[HSE06 hybrid DFT] wurtzite AlN, hydrogen interstitial paired with a gallium substitutional on aluminum, charge 0, spin 1/2, about Cs symmetry, nucleus: H with 3 Al at 1.97 Å and 3 N at 2.11 to 2.12 Å, part of the defect and with the most spin (remark: this charge is never the stable one): smallest-magnitude principal value of the ¹H hyperfine tensor = 1163 MHz, ¹H A-tensor principal component of second-largest magnitude = 1163 MHz, largest-magnitude principal value of the ¹H hyperfine tensor = 1164 MHz
[LAK on r2SCAN geometries] amorphous Ga-Zn oxide (Ga:Zn = 2:1), O atom (bonded to 3 Ga at 1.86 to 1.89 Å), defect-free, quenched sample 7 (remark: such values missed their lab check; a learned potential made the glass): oxygen-17 quadrupolar coupling C_Q = 5.42 MHz